Calculated properties

Cs (Im-3m), r2SCAN structure
functional: PBEsol + Boltzmann transport with a constant mean free path
remark: not checked against measurements
transverse orbital magnetoresistance Δρ/ρ (averaged over three axes, with field times mean free path at 100 T nm): 0.041 %
transverse orbital magnetoresistance Δρ/ρ (averaged over three axes, with field times mean free path at 1000 T nm): 1.3 %
longitudinal orbital magnetoresistance Δρ/ρ (averaged over three axes, with field times mean free path at 100 T nm): 0.039 %
longitudinal orbital magnetoresistance Δρ/ρ (averaged over three axes, with field times mean free path at 1000 T nm): 1.2 %

Zr5RuSb3 (P63/mcm, #193), cell and coordinates from the r²SCAN meta-GGA
functional: HSE06 + Boltzmann transport with a constant mean free path
remark: not checked against measurements
transverse orbital magnetoresistance Δρ/ρ (averaged over three axes, with field times mean free path at 100 T nm): 6.0 %
transverse orbital magnetoresistance Δρ/ρ (averaged over three axes, with field times mean free path at 1000 T nm): 110 %
longitudinal orbital magnetoresistance Δρ/ρ (averaged over three axes, with field times mean free path at 100 T nm): 3.7 %
longitudinal orbital magnetoresistance Δρ/ρ (averaged over three axes, with field times mean free path at 1000 T nm): 42 %

rammelsbergite (NiAs2) (Pnnm), r2SCAN structure, axes c < a < b
functional: LAK + Boltzmann transport with a constant mean free path
remark: not checked against measurements
transverse orbital magnetoresistance Δρ/ρ (averaged over three axes, with field times mean free path at 100 T nm): 0.91 %
transverse orbital magnetoresistance Δρ/ρ (averaged over three axes, with field times mean free path at 1000 T nm): 33 %
longitudinal orbital magnetoresistance Δρ/ρ (averaged over three axes, with field times mean free path at 100 T nm): 0.40 %
longitudinal orbital magnetoresistance Δρ/ρ (averaged over three axes, with field times mean free path at 1000 T nm): 11 %

LuAg4 (I4/m, #87), cell and coordinates from the r²SCAN meta-GGA
functional: HSE06 + Boltzmann transport with a constant mean free path
remark: not checked against measurements
transverse orbital magnetoresistance Δρ/ρ (averaged over three axes, with field times mean free path at 100 T nm): 1.1 %
transverse orbital magnetoresistance Δρ/ρ (averaged over three axes, with field times mean free path at 1000 T nm): 31 %
longitudinal orbital magnetoresistance Δρ/ρ (averaged over three axes, with field times mean free path at 100 T nm): 0.69 %
longitudinal orbital magnetoresistance Δρ/ρ (averaged over three axes, with field times mean free path at 1000 T nm): 18 %

D022 TaPd3 (I4/mmm, #139), cell and coordinates from the r²SCAN meta-GGA
functional: LAK + Boltzmann transport with a constant mean free path
remark: not checked against measurements
transverse orbital magnetoresistance Δρ/ρ (averaged over three axes, with field times mean free path at 100 T nm): 0.31 %
transverse orbital magnetoresistance Δρ/ρ (averaged over three axes, with field times mean free path at 1000 T nm): 15 %
longitudinal orbital magnetoresistance Δρ/ρ (averaged over three axes, with field times mean free path at 100 T nm): 0.20 %
longitudinal orbital magnetoresistance Δρ/ρ (averaged over three axes, with field times mean free path at 1000 T nm): 13 %

SrAg2Si2 (I4/mmm), r2SCAN structure
functional: HSE06 + Boltzmann transport with a constant mean free path
remark: not checked against measurements
transverse orbital magnetoresistance Δρ/ρ (averaged over three axes, with field times mean free path at 100 T nm): 0.43 %
transverse orbital magnetoresistance Δρ/ρ (averaged over three axes, with field times mean free path at 1000 T nm): 19 %
longitudinal orbital magnetoresistance Δρ/ρ (averaged over three axes, with field times mean free path at 100 T nm): 0.25 %
longitudinal orbital magnetoresistance Δρ/ρ (averaged over three axes, with field times mean free path at 1000 T nm): 12 %

ReCoB (Pnma, #62), r2SCAN-relaxed structure, b < a < c
functional: r²SCAN with spin–orbit coupling + Boltzmann transport with a constant mean free path
remark: not checked against measurements
transverse orbital magnetoresistance Δρ/ρ (averaged over three axes, with field times mean free path at 100 T nm): 2.0 %
transverse orbital magnetoresistance Δρ/ρ (averaged over three axes, with field times mean free path at 1000 T nm): 51 %
longitudinal orbital magnetoresistance Δρ/ρ (averaged over three axes, with field times mean free path at 100 T nm): 0.50 %
longitudinal orbital magnetoresistance Δρ/ρ (averaged over three axes, with field times mean free path at 1000 T nm): 8.8 %

Au3Cd (Pm-3m, #221), cell and coordinates from the r²SCAN meta-GGA
functional: HSE06 + Boltzmann transport with a constant mean free path
remark: not checked against measurements
transverse orbital magnetoresistance Δρ/ρ (averaged over three axes, with field times mean free path at 100 T nm): 2.3 %
transverse orbital magnetoresistance Δρ/ρ (averaged over three axes, with field times mean free path at 1000 T nm): 42 %
longitudinal orbital magnetoresistance Δρ/ρ (averaged over three axes, with field times mean free path at 100 T nm): 1.2 %
longitudinal orbital magnetoresistance Δρ/ρ (averaged over three axes, with field times mean free path at 1000 T nm): 17 %